DFT results

compound  symmetry  case  method  remark  result
Fe$_4$CoNi  P2/m, No. 10  -  PBEsol+DMFT  -  largest lasting magnetic moment of any d shell in the paramagnetic regime 1.985 μB; max. instantaneous d moment 2.450 μB
Ga$_2$S$_2$Te  I4$_1$md, No. 109  -3% uniaxial strain along [100]  r²SCAN  -  static relative permittivity 8
Ga3AlSb2PN  Pm  -  r2SCAN+SOC  -  average volume per atom 21 Å³/atom
Si$_4$GeSn$_3$  R3m, No. 160  -2% biaxial strain in the (0001) plane  GGA-PBEsol  -  average volume per atom 25 Å³/atom
HfSe2  P21/c  -  r2SCAN+D3(BJ)-ATM  without LO-TO splitting  highest Γ-point phonon frequency 247 cm^-1
LaY4Ag  P4/mmm  -  HSE  -  wavenumber of the lowest-lying optical phonon at the Brillouin zone centre (negative if imaginary) 43.95 cm^-1
InSbSeTe$_2$  C2/m, No. 12  +2% uniaxial strain along [010]  rVV10  without LO-TO splitting  highest Γ-point phonon frequency 163 cm^-1
MnTa2O6  C2/m  -  r²SCAN  without LO-TO splitting  highest Γ-point phonon frequency 850 cm^-1
rock-salt indium mononitride  Fm$\bar{3}$m, No. 225  -1% uniaxial strain along [111]  r²SCAN  -  strain energy E$_s$ 1.287 meV/atom; axial stress under uniaxial loading (tensile positive) -3.266 GPa
Mg$_2$Zn$_2$SeTe$_3$  Cm, No. 8  -  GGA-PBEsol  -  E$_f$ -0.7 eV per atom
LaBiO$_2$S  P2$_1$/m, No. 11  -  DFT-LDA  -  average volume per atom 19 Å³/atom
MgFeNi2C  P4/mmm  [100] axis strained uniaxially by -0.5%  MACE-MPA-0 (machine-learned potential)  -  wavenumber of the lowest-lying optical phonon at the Brillouin zone centre (negative if imaginary) 104.8 cm^-1
SrIn2P2  R-3m  -  GGA-PBEsol  -  E$_f$ -0.6 eV per atom
Ta$_3$In  P4/mmm, No. 123  +2.4% uniaxial strain along [001], other dimensions held  GGA-PBEsol  -  computed band-gap energy 0.0 eV
Cs$_2$CdZnF$_6$  Fm$\bar{3}$m, No. 225  -  PET-MAD-S 1.6 (machine-learned potential)  -  VRH Poisson's ratio 0.306; polycrystalline longitudinal sound velocity 4.401 km/s; polycrystalline transverse sound velocity 2.327 km/s; Debye temperature from elastic constants 305.4 K
MgCu$_2$SiS$_4$  I$\bar{4}$2m, No. 121  +0.75% biaxial strain in the (001) plane  r²SCAN  without LO-TO splitting  highest Γ-point phonon frequency 498 cm^-1